First-principles data

[PBE+D3] hexagonal K3P(10-10) in P6_3/mmc, 9.9 Å thick film (remark: doubtful: it includes the strain energy of another functional's geometry): surface formation energy = 0.5 J/m²
[RPBE] B1 ZrN(001), 9.2 Å thick film: DOS near EF (about ±0.2 eV) = 0.429 states/eV per atom